Calculated properties

compound	symmetry	functional	result
ZrP2S6	#84	DFT (r2SCAN)	bulk modulus 25 GPa
SrSnF6	#148	hybrid DFT (HSE06)	calculated band gap 7.61 eV